Computed values

Q: What does PBEsol give for the (10-11) trigonal Eu2O2S surface [P-3m1, trigonal] (5.9 Å thick film)?
A: The density of states within about 0.2 eV of the Fermi level is 1.405 states/eV per atom, the spin polarisation near the Fermi level is 99.97 % and the largest spin moment on one atom is 6.138 μB.

Task: estimate the HSE06 result for the (101) tetragonal AlPd2Y2 surface [P4/mbm, tetragonal] (11.7 Å thick film).
Answer: density of states within about 0.2 eV of the Fermi level 0.504 states/eV per atom

Q: What does r2SCAN give for the (001) tetragonal Mo2Nb surface [I4/mmm, tetragonal] (9.5 Å thick film)?
A: The density of states within about 0.2 eV of the Fermi level is 1.575 states/eV per atom.

Task: estimate the HSE06 result for the (101) tetragonal NbTi4Ge3 surface [I4/mcm, tetragonal] (4.5 Å thick film).
Answer: density of states within about 0.2 eV of the Fermi level 0.619 states/eV per atom